Mn substituting for Hf in zircon-type hafnium silicate (charge +2, spin 5/2, about Cs symmetry, nucleus: O with 1 Si at 1.63 Å and 2 Hf at 2.14 to 2.24 Å, 5.12 Å from the atom with the most spin, mean of 2 alike) was studied in DFT-HSE06, where its isotropic ¹⁷O hyperfine coupling a equals -2.00 MHz, its axial ¹⁷O hyperfine coupling b (A∥ = a + 2b) equals -1.89 MHz, its quadrupole coupling eQVzz/h of ¹⁷O equals -2.48 MHz, its field-gradient asymmetry η equals 0.81, its net spin on the atom (in its Voronoi cell) equals 0.051 electrons and its net s spin on the atom (in its PAW sphere) equals 0.002 electrons. Within HSE06 on r2SCAN geometries, an In atom (bonded to 5 O; to 6 O without the defect; 3.89 Å from the defect) at an O vacancy with one H 2.8 Å away (charge -1; as H on metal; the missing O was bonded to 4 In; the metals nearest to the vacant site are In at 1.7 Å, In at 2.0 Å, In at 2.2 Å, In at 2.4 Å and Ga at 3.4 Å) in amorphous In-Ga-Zn oxide (In:Ga:Zn = 3:2:1) (remark: such values missed their lab check, which had only other elements; a learned potential made the glass; it may ionize in a larger cell; metals trap two of the electrons, and in HSE06 such forms are almost never as stable as charge +1) is found to have a quadrupole coupling C_Q of ¹¹⁵In of 297 MHz. Within r2SCAN molecular dynamics, a recoiling F atom in AlF3 (α-AlF3 structure, bonded to 2 Al, 176-atom cell at 0 K, kicked about 3° off [0001], 54° from pointing at a bonded neighbour, on a line that passes 0.8 Å from the F atom 4.1 Å ahead) is found to have a farthest excursion of the struck atom (after a recoil of 11.9 eV) of 2.29 Å, a farthest excursion of the struck atom (after a recoil of 14.3 eV) of 2.73 Å, a farthest excursion of the struck atom (after a recoil of 15.7 eV) of 3.09 Å and a farthest excursion of the struck atom (after a recoil of 17.2 eV) of 3.54 Å. Within PBEsol (partly with r2SCAN force constants) + T-matrix and Boltzmann transport, C substituting for O in sapphire (alumina) (neutral charge state, spin moment 2 μB, defect density 1×10²⁰ cm⁻³, orientationally averaged) (remark: the same calculation in r2SCAN missed its lab check; leaves out scattering by the defect's spin or reorientation) is found to have a reduction of the lattice thermal conductivity at 300 K of 6.5 % and an added thermal resistivity at 300 K of 1.9 m K/kW. The band of the Mo-C stretch of CH bonded to two C and Mo (mixed with the symmetric Mo-C stretch of CH bonded to two C and two Mo; one mode per cell) at the reacting site after the step C5H5* → C5H4* + H* (earlier: Cp is adsorbed alone) on bare (110)-oriented Mo (lateral cell size 1.1 nm²) was studied in r2SCAN+rVV10 (remark: the product may have lower forms), where its mean length of the stretching bonds equals 2.343 Å, its Cartesian force constant between the bond's two atoms (along the bond) equals 4.1 eV/Å² and its share of the named motion in the band equals 28 %. The reaction Mg* + 2 F* + HCl(g) → Mg vacancy + MgFCl(g) + HF(g) at a top Mg atom (originally bonded to 3 O and 3 F) on fluorinated MgO(111), with 13.1 F per nm² (lateral cell area of 1.22 nm²) was studied in ωB97M-V//r2SCAN+rVV10 (remark: r2SCAN+rVV10 missed its lab check on which materials etch), where its overall reaction energy per atom removed equals 6.75 eV. An interstitial Cl atom in diniobium nitride (Nb2N) (P-31m) (another low-energy site, Cl takes the site of one N and kicks it out, Cl with 6 Nb neighbors and 0.04 Å from the nearest ideal N site, host N off-lattice) was studied in DFT-r2SCAN, where its Bader charge of Cl equals -1.25 e and its Bader volume of Cl equals 14.4 Å³. Within harmonic transition-state theory on optB88-vdW//rev-vdW-DF2, the reaction H2* → 2 H* on Si-terminated Mo3Si(110) precovered with 8.9 Cl per nm² (1.35 nm² cell) (remark: the same calculation in rev-vdW-DF2 missed its lab check on clean surfaces' barriers; the saddle has no imaginary mode on a rigid slab; the saddle is mainly another motion than the bond's breaking) is found to have a log10 of the forward rate constant in s⁻¹ (200 °C) of 3.2, a log10 of the forward rate constant in s⁻¹ (300 °C) of 4.2, a log10 of the forward rate constant in s⁻¹ (400 °C) of 4.9, a log10 of the backward rate constant in s⁻¹ (300 °C, per site at unit coverages) of 5.7 and a log10 of the reaction probability per collision from the gas (300 °C, if the layer doesn't block it) of -7.0. Within DFT-HSE06, Lu on Hf's site next to Lu on Hf's site in monoclinic HfO2 (P21/c) (net spin 1 μB at charge -1 and 0 μB at charge -2, in a metastable form at charge -1) (remark: one charge is never the lowest (negative U); the pair isn't bound at some charges) is found to have a transition level above valence band (-1/-2) of 0.69 eV and a transition level below conduction band (-1/-2) of 5.03 eV. Within rev-vdW-DF2, the band of the symmetric C-H stretch of CH3 bonded to Hf (one mode per cell) at the reacting site after the step O-H* + Hf(MeCp)2Me(OMe) → O-Hf(MeCp)2Me* + MeOH on α-cristobalite SiO2(101) slab bearing 4.9 single silanols (≡Si-OH) per square nanometer of surface (lateral cell size 1.6 nm²) (remark: not checked against measurements; the product may have lower forms) is found to have an infrared intensity (per cell, field normal to the surface) of 3.7 km/mol. An In atom (with a share of the trapped electrons; neighbours O at 2.10, 2.29, 2.37 and 2.45 Å; H at 2.22 Å; nearest metal Ga at 2.71 Å; 1.76 Å from the defect) at an O vacancy with one H 2.8 Å away (charge -1; as H on metal; the missing O was bonded to 2 In and 2 Ga; the metals nearest to the vacant site are In at 1.8 Å, Ga at 1.9 Å, In at 2.2 Å, Ga at 2.5 Å and Ga at 3.6 Å) in a-In-Ga-O (cation ratio In:Ga = 2:1) was studied in LAK ΔSCF on r2SCAN geometries (remark: not checked against measurements; a learned potential made the glass; metals trap two of the electrons, and in HSE06 such forms are almost never as stable as charge +1; includes a lasting rearrangement of the glass; without the cell's charged background, about 0.2 eV higher per unit of positive charge), where its core-level In 3d binding-energy shift (relative to its element's mean in the defect-free film) equals -0.09 eV. An In atom (bonded to 5 O; 3.63 Å from the defect) at an O vacancy (charge 0; the missing O was bonded to 3 In and 1 Ga; nearest metals In at 1.7 Å, Ga at 1.8 Å, In at 2.2 Å, In at 2.6 Å and Ga at 3.0 Å) in amorphous In-Ga oxide (In:Ga = 1:1) was studied in LAK on r2SCAN geometries (remark: such values missed their lab check, which had only other elements; a learned potential made the glass), where its quadrupole coupling C_Q of ¹¹⁵In equals -124 MHz. The Mg–As complex (Mg_Ga–As_N) in gallium nitride (GaN) (charge 0, spin 1/2, about C3v symmetry, nucleus: Ga with 4 N at 1.93 to 2.00 Å, 4.88 Å from the atom with the most spin, mean of 3 alike) was studied in PBEsol on HSE06 geometries (remark: the isotropic part lacks core polarization), where its isotropic ⁶⁹Ga hyperfine coupling a equals -0.20 MHz and its axial ⁶⁹Ga hyperfine coupling b (A∥ = a + 2b) equals 3.64 MHz. Within HSE06 on r2SCAN geometries, a Zn atom (bonded to 4 O; 3.72 Å from the defect) at an O vacancy holding two H (charge 0; as two H on metals; the missing O was bonded to 4 Zn; nearest metals Zn at 1.6 Å, Zn at 2.1 Å, Zn at 2.1 Å, Zn at 2.7 Å and Zn at 3.5 Å) in a-Ga-Zn-O (cation ratio Ga:Zn = 1:5) (remark: such values missed their lab check; a learned potential made the glass; includes a lasting rearrangement of the glass) is found to have a quadrupole coupling C_Q of ⁶⁷Zn of 29.8 MHz. Within ωB97X-D3(BJ), the oxidative addition reaction RuCl4 + H2O → RuH(OH)Cl4 in the gas phase (remark: a ground state's spin is unsure; spin-contaminated) is found to have an activation entropy at 298 K and 1 bar (from separated reactants, triplet path) of -130.4 J/(mol K) and a zero-point contribution to the activation enthalpy (from separated reactants, triplet path) of -3.4 kJ/mol. Within DFT-r2SCAN, an In atom (bonded to 5 O; 2.65 Å from the defect) at an O vacancy holding two H (charge +2; as one H on metal and a hydroxyl; the missing O was bonded to 2 In and 2 Zn; nearest metals In at 2.1 Å, In at 2.1 Å, Zn at 2.2 Å, Zn at 2.5 Å and Ga at 3.4 Å) in amorphous phase of InGaZnO4 (3 K/ps quench) (remark: not checked against measurements; a learned potential made the glass; without the cell's charged background, about 0.2 eV higher per unit of positive charge; with the core hole its sign may differ) is found to have an initial-state In 1s binding-energy shift (relative to its element's mean in the defect-free film) of -0.13 eV and an initial-state In 1s binding-energy shift (relative to the same atom without the defect) of 0.08 eV. gaseous GaH3(NH3) (name: amminetrihydridogallium) was studied in binary-encounter-Bethe (BEB) theory on G0W0 levels//ωB97X-D3(BJ) (remark: this method missed its lab check), where its peak total electron-impact ionization cross section equals 7.87 Å². Sb substituting for In in InAl3P4 (P-43m) (alloy with an ordered atomic arrangement) was studied in DD-RSH-CAM, where its emission width at 300 K (hole capture at charge +1) equals 0.29 eV. Sn substituting for Al in rhombohedral perovskite lanthanum aluminate (charge -1, atom: Al with 6 O at 1.79 to 1.94 Å, 3.7 Å from the defect) was studied in DFT-r2SCAN, where its Bader charge of Al (ground state) equals 2.51 e and its change in the Bader charge of Al (from the perfect crystal) equals -0.01 e. The reaction O-H* + Zr(NEtMe)4 → O-Zr(NEtMe)3* + HNEtMe (first ligand exchange) on amorphous Ta2O5 with 4.7 OH per nm² (1.27 nm² cell) was studied in r2SCAN+rVV10 (remark: this method missed its lab check on barriers; no saddle was found; one patch of a glass that a learned potential made), where its activation barrier (from the start of the path) equals 0.00 eV. HF-mediated Si–O bond scission in aqueous SiF3-OZr(OH)3 (a molecular model of zirconium silicate) (microsolvated by 3 extra waters, 1 mol/L etchant, associative route) was studied in r2SCAN-D4/SMD//B3LYP-D4 (remark: this method missed its lab check; the change with temperature is unreliable; the metal has fewer neighbors than in many solids, so may react far more easily than its film; the metal may hold too few waters; forms with a further bridge, which can be much lower, were left out), where its log10 of the Eyring rate per bond in s⁻¹ (80 °C, 1 mol/L of etchant) equals 7.7. The reaction Hf* + 4 F* + CF3COOH(g) → Hf vacancy + HfF3(CF3COO)(g) + HF(g) at a top Hf atom (originally bonded to 6 F; already out on the surface, 6.3 Å from its lattice site) on fluorine-terminated m-HfO2(-111) with a F surface density of 18.3 nm⁻² (restructured surface, 1.31 nm² supercell) was studied in HSE06-D3(BJ)//r2SCAN+rVV10 (remark: r2SCAN+rVV10 missed its lab check on which materials etch; the surface has many rebuilt forms, and lower ones may exist; the surface is metastable, as it has a lower form), where its overall reaction energy per atom removed equals 2.72 eV. Within r2SCAN on HSE06 geometries, the S–Al complex (S_C–Al_C) in cubic diamond (carbon) (charge 0, spin 1/2, about Cs symmetry, nucleus: C with 4 C at 1.52 to 1.57 Å, 2.48 Å from the atom with the most spin, mean of 2 alike) (remark: in a test radical the isotropic part was over 25% off the all-electron value) is found to have an isotropic ¹³C hyperfine coupling a of 34.8 MHz and an axial ¹³C hyperfine coupling b (A∥ = a + 2b) of 0.89 MHz. the reaction Ni(CH2CHCH2)(Cp)* → Ni(Cp)* + CH2CHCH2* on Al-terminated NiAl(100) was studied in RPBE//rev-vdW-DF2 (remark: this method puts whole depositions too far uphill), where its reaction energy (each species adsorbed separately) equals -1.71 eV. Within r2SCAN+rVV10, F in place of O at the 180° domain wall on (21-30) in wurtzite ZnO (an IDB* with a kink every 2½ cells, whose step moves those kinks, charge +1, one defect per 89 Å² of wall) is found to have a shortest bond of F (at its best place at the wall) of 2.09 Å, a Bader charge of F (at its best place at the wall) of -0.81 e, a shortest bond of F (in its preferred domain) of 2.15 Å and a Bader charge of F (in its preferred domain) of -0.80 e. Within a collision-limit estimate on PBE0-D3(BJ), the gas-phase reaction WOF4(PH3) → WOF4 + PH3 (remark: not checked against measurements; at the collision or kT/h limit) is found to have a log10 of an upper bound on the high-pressure rate constant in s⁻¹ (400 °C) of 13.1. Within r2SCAN+rVV10, perovskite-type CaTiO3 in which lanthanum replaces 1 of the calcium atoms and scandium replaces 1 of the titanium atoms in 8 formula units (a single unstressed quasi-random cell) (remark: not checked against measurements; the perovskite cell's tilts and polarity may come from its cation order) is found to have an energy relative to 0.875 perovskite CaTiO3 + 0.125 perovskite LaScO3 of 30.5 meV per formula unit. A Zn atom (bonded to 4 O; 3.26 Å from the defect) at an O vacancy (charge 0; the missing O was bonded to 1 In, 1 Ga and 1 Zn; nearest metals Ga at 1.7 Å, Zn at 1.7 Å, In at 2.2 Å, In at 3.0 Å and Zn at 3.3 Å) in a-InGaZnO (In:Ga:Zn = 2:1:3) was studied in DFT-r2SCAN (remark: such values missed their lab check; a learned potential made the glass), where its quadrupole coupling C_Q of ⁶⁷Zn equals 26.0 MHz and its field-gradient asymmetry η equals 0.20. Within r2SCAN+rVV10, the removal of one surface atom as NF3(g) on initially clean (100) surface of ZrN after 9.5 N per nm² have each been replaced by 3 F (lateral cell area of 0.84 nm²) (remark: not checked against measurements; a rebuilt layer, which a real surface needn't reach; an upper bound; its electronic state is in doubt) is found to have a removal energy (at the easiest site found, with any ligands taken from the surface) of 18.13 eV. Ar trapped at a vacancy of Al in TiAl3 (I4/mmm) (the lowest of the inequivalent Al sites, Ar next to 4 Ti and 8 Al, including the vacancy's formation, Ar taken from Ar gas, removed Al referred to the pure element) was studied in PBEsol on rescaled r2SCAN geometries (remark: not checked against measurements), where its solution energy (without zero-point energy) equals 5.82 eV and its solution energy (with zero-point energy from r2SCAN) equals 5.86 eV. Within RPBE on r2SCAN geometries, P on Hf's site in amorphous Hf41Si11N48 (mean over sites) (remark: not checked against measurements; a learned potential made the glass; some hops differ from the host atom's; only 1 site gave a value; sites were chosen for an easy hop of the host's atom) is found to have a binding energy to a neighbouring Hf vacancy (positive if they attract) of 0.14 eV and an activation energy of the vacancy hop relative to Hf's own (barrier difference less binding) of 0.27 eV. Within r2SCAN+rVV10 with PBEsol's Born charges and ε∞, NaCl-type CaO with 4 Zn substituted for Ca per 16 formula units (one stress-free quasi-random supercell, space group: P1, pseudocubic axes: a ≤ b ≤ c, single domain, temperature: 0 K, strain: fixed) (remark: this method missed its lab check; functionals give different space groups; its force constants are noisier than usual) is found to have a lowest principal static permittivity of 21.4, a middle principal static permittivity of 27.7 and a highest principal static permittivity of 35.1.